formula	symmetry	system	method	ΔE$_{f}$ [eV per atom]
BaRh2Ge2	I4/mmm	-	r²SCAN+rVV10	-0.82
ScHfSe4	P2/m	-	r²SCAN+rVV10	-1.49
cesium potassium calcium fluoride CsKCa$_{2}$F$_{6}$	Fm$\bar{3}$m, #225	spin-unpolarized	DFT (r2SCAN)	-3.71
Ge3As2	P-3m1	-	DFT (r2SCAN)	-0.01